{"compound": "rhombohedral Cl1 F4 Pu2", "space_group": "R-3m", "method": "r2SCAN+U", "ħω_p [eV]": 0.37, "root-mean-square Fermi velocity [×10⁵ m/s]": 0.31, "ρ·λ [×10⁻¹⁶ Ω m²]": 130, "minimum plasma frequency [eV]": 0.16, "largest principal plasma frequency [eV]": 0.60, "resistivity scaling figure of merit ρλ for the best axis [×10⁻¹⁶ Ω m²]": 54.4}
{"compound": "monoclinic Zn2GaAl8 intermetallic", "space_group": "C2/m", "method": "r²SCAN", "Re εr at 633 nm wavelength": -49, "imaginary part of the relative permittivity at 633 nm": 40}